Simulation summary

Crystal & Space group & System & Theory & Remark & Result \\
\hline
In$_{4}$SiS$_{3}$ & Fmmm, no. 69 & - & r²SCAN+D4 & - & density of states within about 0.4 eV of the Fermi energy 0.233 states/eV per atom \\
Zr$_{2}$TaNi$_{4}$Si$_{4}$ & Imm2, no. 44 & - & SOGGA & - & density of states within about 0.4 eV of the Fermi energy 0.489 states/eV per atom \\
ordered Hf$_{2.5}$Ti$_{1.5}$Mo$_{3}$ & Pm, no. 6 & - & HSE12s & - & density of states within about 0.4 eV of the Fermi energy 0.930 states/eV per atom \\
VSnTeS$_{2}$Se & Cm, no. 8 & - & hybrid DFT (HSE06) & - & density of states within about 0.4 eV of the Fermi energy 0.200 states/eV per atom; spin polarisation near the Fermi level 5.57 %; largest single-site spin moment (m$_{max}$) 1.573 μ_B \\
LuFeNO & P4/mmm, no. 123 & udud magnetic order & DFT (PBEsol) & - & density of states within about 0.4 eV of the Fermi energy 0.681 states/eV per atom; largest single-site spin moment (m$_{max}$) 3.158 μ_B; relative energy ΔE (FM start = 0) 93.97 meV per Fe atom \\
Mn$_{13}$Sn$_{3}$ & Pm$\bar{3}$m, no. 221 & - & DFT (r2SCAN) & doubtful: the cell isn't fully relaxed & density of states within about 0.4 eV of the Fermi energy 0.861 states/eV per atom; spin polarisation near the Fermi level -51.64 %; largest single-site spin moment (m$_{max}$) 3.888 μ_B \\
MgZrPd$_{2}$ & Cmmm, no. 65 & - & r²SCAN-L & - & density of states within about 0.4 eV of the Fermi energy 0.642 states/eV per atom \\
Zr8Ru3Zn & P4/mmm & - & hybrid DFT (HSE06) & - & density of states within about 0.4 eV of the Fermi energy 0.625 states/eV per atom; G$_{VRH}$ 67.83 GPa; isotropic Young's modulus in the Voigt–Reuss–Hill (VRH) scheme 174.2 GPa; C$_{11}$ 263.7 GPa; C$_{12}$ 76.09 GPa; C$_{13}$ 88.16 GPa \\
K$_{7}$CuO$_{4}$ & Imm2, no. 44 & - & vdW-DF3-opt2 & - & density of states within about 0.4 eV of the Fermi energy 0.401 states/eV per atom \\
TaV$_{2}$Rh$_{3}$Ni$_{6}$ & C2/m, no. 12 & +4.5% biaxial strain parallel to (100) & hybrid DFT (HSE06) & - & density of states within about 0.4 eV of the Fermi energy 0.524 states/eV per atom; strain energy per atom 65.57 meV/atom; mean in-plane normal stress in the tension-positive convention 17.65 GPa \\
Al$_3$GaInO$_8$ & Cm & - & DFT-LDA & doubtful: the average over energy may be far from the value at the Fermi level itself, and can even change the other way & density of states within about 0.4 eV of the Fermi energy 0.415 states/eV per atom \\
NaLi$_{3}$PtO$_{4}$ & P1, no. 1 & ordered, space group Cm, 54% unlike pairs & WC & - & density of states within about 0.4 eV of the Fermi energy 0.653 states/eV per atom \\